According to GGA-PBEsol, Nb2WMo2 in R-3m (-3% biaxial strain in the (0001) plane, other dimensions held) has a density of states within about 0.2 eV of the Fermi level of 0.513 states/eV per atom and a mean in-plane stress, positive in tension of -19.29 GPa.
At the AM05 level, Be2 Ga2 Sc1 Ta1 in P-3m1, no. 164 (P = 4 GPa) shows a density of states within about 0.2 eV of the Fermi level of 0.382 states/eV per atom.
At the LAK level, Ni4Si3Ge in Pm (+1% uniaxial strain along [100]) (remark: doubtful: the k-mesh, or the interpolation on it, may be too coarse) shows a density of states within about 0.2 eV of the Fermi level of 0.254 states/eV per atom.
According to r²SCAN, B33 ZrNi in Cmcm has a density of states within about 0.2 eV of the Fermi level of 0.589 states/eV per atom and a mean Fermi velocity of 3.557 10⁵ m/s.